We ran DD-PBE0 on HSE06 geometries on a Hf_{Al}-Zn_{Al} pair in alpha-Al₂O₃ (charge -1, spin 1/2, about C1 symmetry, nucleus: Zn with 6 O at 1.91 to 2.25 Å, part of the defect, 2.82 Å from the atom with the most spin) (remark: the isotropic part lacks core polarization) and found that its isotropic ⁶⁷Zn hyperfine coupling a is 1.52 MHz and its axial ⁶⁷Zn hyperfine coupling b (A∥ = a + 2b) is 0.41 MHz.
We ran r²SCAN with half a core hole on an O atom (neighbours Ga at 1.85 Å (which has 4 O), Zn at 1.92 Å (4 O), In at 2.06 Å (4 O); 3.03 Å from the defect) at an O vacancy (charge 0; the missing O was bonded to 1 In, 1 Ga and 1 Zn; nearest metals Ga at 1.7 Å, Zn at 1.7 Å, In at 2.9 Å, Ga at 3.1 Å and Ga at 3.2 Å) in amorphous In-Ga-Zn oxide (In:Ga:Zn = 1:2:1) (remark: such values missed their lab check; a learned potential made the glass; includes a lasting rearrangement of the glass) and found that its shift of the onset of the O K-edge absorption (relative to the same atom without the defect) is -0.32 eV and its shift of the centroid of the O K-edge absorption (relative to the same atom without the defect) is -0.09 eV.
We ran r²SCAN+rVV10 on a single Pt adatom on Al(110) (remark: this method missed its lab check on metal adatoms; the adatom is metastable, as it's lower once it enters or rearranges the surface) and found that its adsorption energy from the free atom (negative if bound) is -7.757 eV.
When In on Ga's site next to a vacancy of O in β-Ga2O3 (C2/m) (in its lowest form at each charge) is calculated with r2SCAN (remark: the pair may not be bound; its two charges lie on unlike sites or axes; not checked against measurements), the transition level above valence band (+2/0) is 1.66 eV, the pressure coefficient of the transition level's height above the valence band (+2/0) is -26 meV/GPa and the pressure coefficient of the transition level's depth below the conduction band (+2/0) is 71 meV/GPa.
When Cd-substituted BP (F-43m, 1.56% Cd occupancy on the B site, 6.7×10²⁰ cm⁻³) (periodically repeated neutral dopants, lattice constants fixed at the undoped r2SCAN values, no SOC) is calculated with TASK on r²SCAN geometries (remark: not checked against measurements; its carriers are neither clearly free nor bound; the valence band edge is ill-defined), the calculated mean energy of the impurity band in the gap (above the valence band edge) is 0.12 eV, the calculated bottom of the impurity band in the gap (above the valence band edge) is -0.10 eV, the calculated top of the impurity band in the gap (above the valence band edge) is 0.38 eV, the filling of the impurity band in the gap is 76 %, the share on Cd of the impurity band in the gap is 13 % and the share on Cd's neighbors of the impurity band in the gap is 27 %.
We ran rev-vdW-DF2 on Ru(acac)2(CO)2 adsorbed on Ru(10-15) precovered with 5.9 Si per nm² (1.69 nm² cell, acac: acetylacetonate) (remark: this method missed its lab check on clean surfaces; an adsorbed state may be short-lived; the clean surface was searched harder than the layer) and found that its change in adsorption energy from the clean surface (positive if weaker) is 1.75 eV.
We ran B3LYP-D4/C-PCM on the first transition state of Si-O bond breaking in the wet etching of SiO₂ by aqueous H₂F₃⁻ (cluster model Si(OSiH₃)₂(OH)-OH) (3 further explicit waters, etchant at 1 mol/L, associative path; at this point: Si-F forms and H transfer) and found that its Si-O distance (bond to the leaving group) is 1.698 Å, its magnitude of the imaginary frequency is 136 cm-1, its Si-F distance (forming bond) is 2.154 Å and its angle between the forming bond and the bond to the leaving group is 179 degrees.
When gaseous SrO (name: strontium monoxide) is calculated with binary-encounter-Bethe (BEB) theory on Hartree-Fock orbitals with an ωB97M-V threshold (remark: this method missed its lab check), the peak total electron-impact ionization cross section is 8.92 Å².